{"compound": "rhombohedral Rb4Au7Sn2", "space_group": "R-3m", "method": "DFT (r2SCAN)", "calculated E_gap [eV]": 0.00}
{"compound": "orthorhombic Ga3P2As", "space_group": "Imm2", "method": "DFT-PBE", "E_form [eV atom⁻¹]": -0.42}
{"compound": "K2TiMoO6", "space_group": "P4/mmm", "system": "at 20 GPa", "method": "DFT-PBEsol", "V/N [A^3/atom]": 10.9}
{"compound": "WMoO6", "system": "sheet, +2.4% uniaxial strain along a shortest lattice vector", "method": "HSE06@PBE", "calculated E_gap [eV]": 2.61}